Simulation summary

## NaTl (Cmcm), r2SCAN-optimized geometry, lattice parameters a > b > c
LAK results
areal ballistic conductance for transport normal to the (001) plane: 0.479 ×10¹⁵ S/m²
areal ballistic conductance for transport normal to the (100) plane: 0.254 ×10¹⁵ S/m²
areal ballistic conductance for transport normal to the (010) plane: 0.524 ×10¹⁵ S/m²
areal ballistic conductance for transport normal to the (110) plane: 0.450 ×10¹⁵ S/m²
areal ballistic conductance for transport normal to the (101) plane: 0.461 ×10¹⁵ S/m²
areal ballistic conductance for transport normal to the (011) plane: 0.485 ×10¹⁵ S/m²

## CaPdIn2 (Cmcm), r2SCAN structure, axes a < c < b
r2SCAN with spin–orbit coupling results
areal ballistic conductance for transport normal to the (001) plane: 0.533 ×10¹⁵ S/m²
areal ballistic conductance for transport normal to the (100) plane: 0.472 ×10¹⁵ S/m²
areal ballistic conductance for transport normal to the (010) plane: 0.372 ×10¹⁵ S/m²
areal ballistic conductance for transport normal to the (110) plane: 0.463 ×10¹⁵ S/m²
areal ballistic conductance for transport normal to the (101) plane: 0.488 ×10¹⁵ S/m²
areal ballistic conductance for transport normal to the (011) plane: 0.495 ×10¹⁵ S/m²

## Sr10Al4Si6O (Immm), r2SCAN structure, axes a < b < c
HSE06 results
areal ballistic conductance for transport normal to the (111) plane: 0.115 ×10¹⁵ S/m²

## ScPdGe (P-62m), r2SCAN structure
r2SCAN with spin–orbit coupling results
areal ballistic conductance for transport normal to the (0001) plane: 0.593 ×10¹⁵ S/m²
areal ballistic conductance for transport normal to the (10-10) plane: 0.408 ×10¹⁵ S/m²
areal ballistic conductance for transport normal to the (11-20) plane: 0.409 ×10¹⁵ S/m²
areal ballistic conductance for transport normal to the (10-11) plane: 0.580 ×10¹⁵ S/m²

## Zr5Sn3S (P63/mcm), r2SCAN structure
PBEsol results
areal ballistic conductance for transport normal to the (0001) plane: 0.340 ×10¹⁵ S/m²
areal ballistic conductance for transport normal to the (10-10) plane: 0.197 ×10¹⁵ S/m²
areal ballistic conductance for transport normal to the (11-20) plane: 0.203 ×10¹⁵ S/m²
areal ballistic conductance for transport normal to the (10-11) plane: 0.301 ×10¹⁵ S/m²

## LuCd2 (P6/mmm)
HSE06 results
remark: not checked against measurements; the lattice has imaginary phonons at 295 K in one or more functionals
areal ballistic conductance for transport normal to the (0001) plane: 0.816 ×10¹⁵ S/m²
areal ballistic conductance for transport normal to the (10-10) plane: 0.589 ×10¹⁵ S/m²
areal ballistic conductance for transport normal to the (11-20) plane: 0.608 ×10¹⁵ S/m²
areal ballistic conductance for transport normal to the (10-11) plane: 0.789 ×10¹⁵ S/m²
direction-averaged specific Sharvin conductance: 0.707 ×10¹⁵ S/m²

## Ca4In2N (I4_1/amd), geometry optimized at the r²SCAN level
r2SCAN with spin–orbit coupling results
areal ballistic conductance for transport normal to the (001) plane: 0.0457 ×10¹⁵ S/m²
areal ballistic conductance for transport normal to the (100) plane: 0.226 ×10¹⁵ S/m²
areal ballistic conductance for transport normal to the (110) plane: 0.239 ×10¹⁵ S/m²
areal ballistic conductance for transport normal to the (101) plane: 0.225 ×10¹⁵ S/m²
areal ballistic conductance for transport normal to the (111) plane: 0.238 ×10¹⁵ S/m²

## Mg2Cu (Fddd), r²SCAN geometry, a < b < c setting
LAK results
areal ballistic conductance for transport normal to the (111) plane: 0.552 ×10¹⁵ S/m²

## HfMo2 (Fd-3m), geometry optimized at the r²SCAN level
HSE06 results
areal ballistic conductance for transport normal to the (001) plane: 0.575 ×10¹⁵ S/m²
areal ballistic conductance for transport normal to the (110) plane: 0.582 ×10¹⁵ S/m²
areal ballistic conductance for transport normal to the (111) plane: 0.572 ×10¹⁵ S/m²

## CaAu2 (Imma), r²SCAN geometry, a < b < c setting
r2SCAN with spin–orbit coupling results
areal ballistic conductance for transport normal to the (111) plane: 0.498 ×10¹⁵ S/m²

## Li2PtIn (F-43m)
LAK results
remark: not checked against measurements
areal ballistic conductance for transport normal to the (001) plane: 0.820 ×10¹⁵ S/m²
areal ballistic conductance for transport normal to the (110) plane: 0.781 ×10¹⁵ S/m²
areal ballistic conductance for transport normal to the (111) plane: 0.786 ×10¹⁵ S/m²
direction-averaged specific Sharvin conductance: 0.795 ×10¹⁵ S/m²

## L12 HfIr3, geometry optimized at the r²SCAN level
PBEsol results
areal ballistic conductance for transport normal to the (001) plane: 0.961 ×10¹⁵ S/m²
areal ballistic conductance for transport normal to the (110) plane: 0.933 ×10¹⁵ S/m²
areal ballistic conductance for transport normal to the (111) plane: 0.941 ×10¹⁵ S/m²